{"formula": "wolframite-type nickel molybdate", "case": "P = 5 GPa", "xc": "hybrid DFT (HSE06)", "first-shell Mo bond distance (max.) [Å]": 2.132, "volume change [%]": -2.812}
{"formula": "monoclinic MoV₂SrO₈", "sg": "#12", "case": "(010)-plane biaxial strain: -2.25%", "xc": "DFT (r2SCAN)", "first-shell Mo bond distance (max.) [Å]": 1.982, "out-of-plane strain ε⊥ for the (010) orientation [%]": 2.355}
{"formula": "orthorhombic Mo₄W₃", "sg": "#42", "case": "P = 6 GPa", "xc": "DFT (r2SCAN)", "first-shell Mo bond distance (max.) [Å]": 2.725, "volume change [%]": -1.942}
{"formula": "W2MoCo3", "sg": "Pmm2", "xc": "DFT (r2SCAN)", "first-shell Mo bond distance (max.) [Å]": 2.926}
{"formula": "monoclinic AlMo₄Ti", "sg": "#12", "case": "+0.75% uniaxial strain parallel to [001]", "xc": "DFT (r2SCAN)", "first-shell Mo bond distance (max.) [Å]": 3.261, "avg. transverse strain εT [%]": -0.216}
{"formula": "β-magnesium molybdate", "case": "+1.5% uniaxial strain parallel to [100]", "xc": "hybrid DFT (HSE06)", "first-shell Mo bond distance (max.) [Å]": 1.840, "avg. transverse strain εT [%]": -0.456}
{"formula": "monoclinic SnMo₂ZrSe₈", "sg": "#10", "case": "P = 4 GPa", "xc": "r2SCAN+rVV10", "first-shell Mo bond distance (max.) [Å]": 2.575, "volume change [%]": -7.892}
{"formula": "monoclinic MoTa₂Ge₂Si₄", "sg": "#5", "case": "P = 6 GPa", "xc": "DFT (r2SCAN)", "first-shell Mo bond distance (max.) [Å]": 2.824, "volume change [%]": -2.951}
{"formula": "WMo2", "sg": "P-1", "xc": "DFT (r2SCAN)", "first-shell Mo bond distance (max.) [Å]": 2.742}
{"formula": "monoclinic Mo₆WTa₂", "sg": "#12", "case": "+2% uniaxial strain parallel to [001]", "xc": "DFT (r2SCAN)", "first-shell Mo bond distance (max.) [Å]": 2.813, "avg. transverse strain εT [%]": -0.587}
{"formula": "SrMoO3", "sg": "Imma", "case": "+1.5% uniaxial strain along [001]", "xc": "DFT-PBEsol", "first-shell Mo bond distance (max.) [Å]": 1.983, "avg. transverse strain εT [%]": -0.528}
{"formula": "monoclinic Mo₄W₂Nb", "sg": "#12", "case": "P = 8 GPa", "xc": "DFT (r2SCAN)", "first-shell Mo bond distance (max.) [Å]": 2.767, "volume change [%]": -2.751}
{"formula": "MoSe2", "sg": "C2/m", "case": "+0.75% biaxial strain in the (100) plane", "xc": "r2SCAN+rVV10", "first-shell Mo bond distance (max.) [Å]": 2.817, "out-of-plane strain ε⊥ for the (100) orientation [%]": -1.076}
{"formula": "orthorhombic Mo₅AlTi", "sg": "#42", "xc": "DFT (r2SCAN)", "first-shell Mo bond distance (max.) [Å]": 2.744}
{"formula": "orthorhombic Al₆Ru₂Mo", "sg": "#69", "case": "(001)-plane biaxial strain: -1%", "xc": "DFT (r2SCAN)", "first-shell Mo bond distance (max.) [Å]": 3.191, "out-of-plane strain ε⊥ for the (001) orientation [%]": 0.788}
{"formula": "orthorhombic Fe₂MoB₄", "sg": "#71", "case": "(001)-plane biaxial strain: +1%", "xc": "DFT (r2SCAN)", "first-shell Mo bond distance (max.) [Å]": 2.442, "out-of-plane strain ε⊥ for the (001) orientation [%]": -0.449}
{"formula": "orthorhombic Pt₂Mo", "sg": "#71", "case": "P = 4 GPa", "xc": "DFT (r2SCAN)", "first-shell Mo bond distance (max.) [Å]": 2.783, "volume change [%]": -1.310}
{"formula": "orthorhombic AgPd₄Mo", "sg": "#47", "case": "(010)-plane biaxial strain: +1.2%", "xc": "DFT (r2SCAN)", "first-shell Mo bond distance (max.) [Å]": 2.798, "out-of-plane strain ε⊥ for the (010) orientation [%]": -1.414}
{"formula": "monoclinic MoHfTi₂C₄", "sg": "#12", "case": "(001)-plane biaxial strain: +0.75%", "xc": "DFT (r2SCAN)", "first-shell Mo bond distance (max.) [Å]": 2.221, "out-of-plane strain ε⊥ for the (001) orientation [%]": -0.371}
{"formula": "monoclinic Rh₃IrMo₈Nb₄", "sg": "#8", "case": "(001)-plane biaxial strain: +1.5%", "xc": "DFT (r2SCAN)", "first-shell Mo bond distance (max.) [Å]": 3.239, "out-of-plane strain ε⊥ for the (001) orientation [%]": -0.928}
{"formula": "B19 MoRh", "sg": "Pmma", "case": "-1% biaxial strain in the (100) plane", "xc": "DFT (r2SCAN)", "first-shell Mo bond distance (max.) [Å]": 2.758, "out-of-plane strain ε⊥ for the (100) orientation [%]": 0.653}
{"formula": "orthorhombic AlCo₅IrMo", "sg": "#38", "case": "(100)-plane biaxial strain: -0.5%", "xc": "DFT (r2SCAN)", "first-shell Mo bond distance (max.) [Å]": 2.658, "out-of-plane strain ε⊥ for the (100) orientation [%]": 0.340}
{"formula": "MgTeMoO6", "sg": "P21212", "case": "+3% biaxial strain in the (001) plane", "xc": "r2SCAN+rVV10", "first-shell Mo bond distance (max.) [Å]": 1.879, "out-of-plane strain ε⊥ for the (001) orientation [%]": -1.528}
{"formula": "monoclinic Ru₆Mo", "sg": "#12", "case": "(001)-plane biaxial strain: -1.6%", "xc": "DFT (r2SCAN)", "first-shell Mo bond distance (max.) [Å]": 2.734, "out-of-plane strain ε⊥ for the (001) orientation [%]": 1.458}